DFT results

Compound; Case; Theory; Remark; Result
α-cristobalite SiO₂(101) terminated by 4.9 non-geminal single silanol groups per nm²; "reaction O-WF5* + BH3 → O-WHF4* + BH2F (ligand swap with a co-reactant; following O-H* + WF6 → O-WF5* + HF; the grafted W is bonded to one O of the surface), periodic surface cell, 1.63 nm²"; rev-vdW-DF2//r²SCAN+rVV10; not checked against measurements; "E_ads before reaction (negative = bound) -0.87 eV; energy of reaction between isolated reactants and isolated products 0.22 eV; energy of the separated products relative to the separated reactants, at the best site found 0.16 eV; energy change from separated reactants to products still adsorbed on the surface -0.29 eV; E_des of the gaseous product 0.51 eV"
amorphous In2O3; "In atom (bonded to 6 O; 3.81 Å from the defect) at interstitial H (charge +1; as a hydroxyl; nearest metals In at 2.4 Å, In at 2.7 Å, In at 2.7 Å, In at 2.8 Å and In at 2.8 Å)"; LAK on r²SCAN geometries; "such values missed their lab check, which had only other elements; a learned potential made the glass"; ¹¹⁵In quadrupolar coupling constant C_Q 143 MHz
amorphous InGaZnO₄ with 6.9 OH/nm²; band of the bend of OH bonded to Al (one mode per cell) at the reacting site after the step O-AlMe(OiPr)* + H2O → O-Al(OH)(OiPr)* + CH4 (earlier: AlMe2(OiPr) monomer binds at O-H and loses Me as CH4), supercell cross-section 1.2 nm²; GGA-PBEsol; "not checked against measurements; one small patch, and a learned potential made the glass; the product may have lower forms"; integrated IR absorption intensity per cell, polarised along the surface normal 98 km/mol
a 6-atom Co cluster on β-Si3N4(10-10) with 4.5 NH2 and 4.5 NH per nm²; lowest form found, unreacted with the surface; r²SCAN+rVV10; "this method missed its lab check; an atom lies within the surface"; "energy released per atom on forming the adsorbed cluster from free gas-phase atoms (positive if exothermic) 2.91 eV; binding energy relative to separate adsorbed clusters of 4 and 2 atoms (positive if bound) 2.69 eV; binding energy relative to separate adsorbed clusters of 3 and 3 atoms (positive if bound) 2.86 eV"